First-principles data

Within r²SCAN, Zr$_{4}$RuAlC$_{2}$ in P$\bar{6}$m2 is found to have a density of states within about 0.2 eV of the Fermi level of 0.607 states/eV per atom.

Sc$_{4}$PtNi$_{2}$Al in R$\bar{3}$m (-0.5% biaxial strain in the (0001) plane) was studied in GGA-PBEsol, where its density of states within about 0.2 eV of the Fermi level equals 0.697 states/eV per atom, its energy relative to the unstrained cell equals 0.511 meV/atom and its mean in-plane stress, positive in tension equals -0.979 GPa.

NbW$_{4}$V$_{5}$ in P4/mmm (on the lattice of NbW4Mo5) was studied in LDA, where its density of states within about 0.2 eV of the Fermi level equals 1.065 states/eV per atom.

Sc$_{2}$AgZn in Pmma was studied in GGA-PBEsol, where its density of states within about 0.2 eV of the Fermi level equals 0.831 states/eV per atom.

Within HSE, Ta$_{3}$Ni$_{4}$ in I4/mmm (+1.6% biaxial strain in the (110) plane) is found to have a density of states within about 0.2 eV of the Fermi level of 0.350 states/eV per atom.

Ba2TaSnO6 in P4/mmm was studied in GGA-PBEsol, where its density of states within about 0.2 eV of the Fermi level equals 0.104 states/eV per atom, its shear modulus (Hill average) equals 79.53 GPa, its Young's modulus (Hill average) equals 198.3 GPa, its elastic constant C11 equals 299.8 GPa, its elastic constant C12 equals 78.80 GPa and its elastic constant C13 equals 60.79 GPa.

Within LDA, TaCo in Immm is found to have a density of states within about 0.2 eV of the Fermi level of 0.866 states/eV per atom.

Within r²SCAN, Ca$_{2}$PtAu in Amm2 (+1.2% uniaxial strain along [100]) is found to have a density of states within about 0.2 eV of the Fermi level of 0.334 states/eV per atom, a mean Fermi velocity of 7.079 10⁵ m/s, an energy relative to the unstrained cell of 0.526 meV/atom and a uniaxial stress, positive in tension of 0.654 GPa.

Within HSE, LuInSn$_{2}$ in P4/nmm (+4.5% shear strain between [110] and [001]) is found to have a density of states within about 0.2 eV of the Fermi level of 0.395 states/eV per atom, an energy relative to the unstrained cell of 4.309 meV/atom and a shear stress of 1.036 GPa.

FeNi4Zn3 in P4/mmm was studied in r2SCAN-L, where its density of states within about 0.2 eV of the Fermi level equals 0.540 states/eV per atom, its spin polarisation near the Fermi level equals -38.53 % and its largest spin moment on one atom equals 2.837 μB.

TaTi$_{2}$SiC$_{4}$ in P3m1 was studied in LDA, where its density of states within about 0.2 eV of the Fermi level equals 0.361 states/eV per atom.

Hf2Ag in Cmmm was studied in GGA-PBEsol, where its density of states within about 0.2 eV of the Fermi level equals 1.228 states/eV per atom, its shear modulus (Hill average) equals 34.03 GPa, its Young's modulus (Hill average) equals 93.25 GPa, its Poisson's ratio (Hill average) equals 0.370, its longitudinal speed of sound in a polycrystal equals 3.543 km/s and its transverse speed of sound in a polycrystal equals 1.609 km/s.

SnGe$_{4}$C in Cm (-1.5% uniaxial strain along [001]) was studied in LAK, where its density of states within about 0.2 eV of the Fermi level equals 0.082 states/eV per atom.

Within r²SCAN, LaMnNP in P4/nmm (+1.5% biaxial strain in the (001) plane) is found to have a density of states within about 0.2 eV of the Fermi level of 0.148 states/eV per atom, a spin polarisation near the Fermi level of 18.36 % and a largest spin moment on one atom of 1.978 μB.

Within LAK, B19 TiPt in Pmma is found to have a density of states within about 0.2 eV of the Fermi level of 0.821 states/eV per atom and a mean Fermi velocity of 3.690 10⁵ m/s.

Mg$_{4}$In$_{3}$Sn in P4/mmm was studied in AM05 (remark: doubtful), where its density of states within about 0.2 eV of the Fermi level equals 0.413 states/eV per atom.

ordered PbGe$_{0.5}$Si$_{0.5}$ in R3m was studied in r²SCAN, where its density of states within about 0.2 eV of the Fermi level equals 0.208 states/eV per atom.

TiTa$_{2}$Al$_{2}$ in P4/mbm was studied in r²SCAN, where its density of states within about 0.2 eV of the Fermi level equals 0.582 states/eV per atom, its shear modulus (Hill average) equals 108.8 GPa, its Young's modulus (Hill average) equals 266.9 GPa, its elastic constant C11 equals 297.6 GPa, its elastic constant C12 equals 66.01 GPa and its elastic constant C13 equals 126.2 GPa.

Within r²SCAN, In$_{4}$NAs$_{2}$Sb in R3m is found to have a density of states within about 0.2 eV of the Fermi level of 0.109 states/eV per atom.

PuNi$_{3}$ in Pm$\bar{3}$m was studied in HSE (remark: doubtful), where its density of states within about 0.2 eV of the Fermi level equals 1.152 states/eV per atom, its spin polarisation near the Fermi level equals 89.85 % and its largest spin moment on one atom equals 4.480 μB.

Within r²SCAN, Ca$_{2}$TaZrO$_{6}$ in R3 is found to have a density of states within about 0.2 eV of the Fermi level of 0.286 states/eV per atom.

Within GAM, AlMo$_{5}$ in Cmmm is found to have a density of states within about 0.2 eV of the Fermi level of 0.887 states/eV per atom.

Within SCAN, Pt$_{5}$Sn$_{2}$ in P4/mmm is found to have a density of states within about 0.2 eV of the Fermi level of 0.197 states/eV per atom.

Within GGA-PBEsol, SmAsSe in P4/nmm (-3.6% biaxial strain in the (001) plane) is found to have a density of states within about 0.2 eV of the Fermi level of 2.828 states/eV per atom, a spin polarisation near the Fermi level of 89.30 %, a largest spin moment on one atom of 5.179 μB, an energy relative to the unstrained cell of 30.58 meV/atom and a mean in-plane stress, positive in tension of -6.141 GPa.

Within r²SCAN, LiTiSe$_{2}$ in R$\bar{3}$m (on the lattice of LiCrSe2) is found to have a density of states within about 0.2 eV of the Fermi level of 0.338 states/eV per atom, a mean Fermi velocity of 2.244 10⁵ m/s, a spin polarisation near the Fermi level of 92.39 % and a largest spin moment on one atom of 0.874 μB.

PdAu2F5 in C2/m was studied in vdW-DF-cx (remark: doubtful: the average over energy may be far from the value at the Fermi level itself, and can even change the other way), where its density of states within about 0.2 eV of the Fermi level equals 0.366 states/eV per atom.

Co2Cu4AgAl in Pmm2 was studied in OFR2, where its density of states within about 0.2 eV of the Fermi level equals 0.647 states/eV per atom, its spin polarisation near the Fermi level equals -48.04 % and its largest spin moment on one atom equals 1.470 μB.

Within mBEEF, NiAgBr$_{6}$ in C2/m (on the lattice of PdAgBr6) is found to have a density of states within about 0.2 eV of the Fermi level of 0.534 states/eV per atom.

Within r²SCAN, Ta4Mo3 in C2/m (+1% biaxial strain in the (001) plane) is found to have a density of states within about 0.2 eV of the Fermi level of 0.689 states/eV per atom, an energy relative to the unstrained cell of 3.778 meV/atom and a mean in-plane stress, positive in tension of 3.660 GPa.

Within rev-vdW-DF2, HfZrTiSe$_{6}$ in P312 is found to have a density of states within about 0.2 eV of the Fermi level of 0.173 states/eV per atom.

Within WC, LaCuPb in P63mc (+1.5% biaxial strain in the (10-10) plane) is found to have a density of states within about 0.2 eV of the Fermi level of 0.246 states/eV per atom.

Within vdW-DF-cx, RhPdAs in P4/nmm (+1.6% uniaxial strain along [100], other dimensions held) is found to have a density of states within about 0.2 eV of the Fermi level of 0.150 states/eV per atom.